DFT results

At the r2SCAN level, a cobalt interstitial in corundum-type Ga₂O₃ shows a nearest-neighbor Co-O distance (charge state +4) of 1.86 Å, a nearest-neighbor Co-O distance (charge state +3) of 1.91 Å and a nearest-neighbor Co-O distance (charge state +1) of 2.10 Å.
According to r2SCAN, a cobalt interstitial in tetragonal ZrO₂ has a nearest-neighbor Co-O distance (charge state +7) of 1.75 Å, a nearest-neighbor Co-O distance (charge state +6) of 1.78 Å, a nearest-neighbor Co-O distance (charge state +5) of 1.85 Å, a nearest-neighbor Co-O distance (charge state +3) of 1.89 Å, a nearest-neighbor Co-O distance (charge state 0) of 2.00 Å and a nearest-neighbor Co-O distance (charge state -1) of 1.96 Å.
According to DD-RSH-CAM, a cobalt interstitial in wurtzite BeO (remark: the guest may have taken a host atom's site) has a nearest-neighbor Co-O distance (charge state +2) of 1.82 Å.
According to r2SCAN, substitutional cobalt on the titanium site in tetragonal perovskite PbTiO₃ has a nearest-neighbor Co-O distance (charge state 0) of 1.74 Å, a distance of the Co atom from the lattice site, charge 0 of 0.03 Å, a nearest-neighbor Co-O distance (charge state -2) of 1.95 Å and a distance of the Co atom from the lattice site, charge -2 of 0.09 Å.
According to r2SCAN, a cobalt interstitial in anatase TiO₂ [I4₁/amd, No. 141] has a nearest-neighbor Co-O distance (charge state +3) of 1.86 Å, a nearest-neighbor Co-O distance (charge state +2) of 1.94 Å and a nearest-neighbor Co-O distance (charge state +1) of 2.02 Å.
According to HSE06, substitutional cobalt on the barium site in tetragonal BaTiO₃ [P4mm, No. 99] (remark: the perfect host is probably unstable at 0 K) has a nearest-neighbor Co-O distance (charge state +3) of 1.84 Å, a distance of the Co atom from the lattice site, charge +3 of 1.41 Å, a nearest-neighbor Co-O distance (charge state +1) of 1.83 Å, a distance of the Co atom from the lattice site, charge +1 of 1.44 Å, a nearest-neighbor Co-O distance (charge state 0) of 2.02 Å and a distance of the Co atom from the lattice site, charge 0 of 1.16 Å.
At the r2SCAN level, substitutional cobalt on the aluminum site in MgAl₂O₄ spinel (remark: this charge state isn't settled) shows a nearest-neighbor Co-O distance (charge state -2) of 2.17 Å and a distance of the Co atom from the lattice site, charge -2 of 0.00 Å.